First-principles data

Hf₄BC₃ [Pm-3m]; DFT (LDA); V/N 12.3 A^3/atom
CoNi4Cu3 [P2/m]; HISS (remark: doubtful: the run may have ended in a false, metastable or unconverged electronic or spin state); net spin moment 0.71 μB/atom